DFT results

Cm5PS4 [#166]
functional: r2SCAN
absolute local spin moment on curium including SOC: 6.52 Bohr magnetons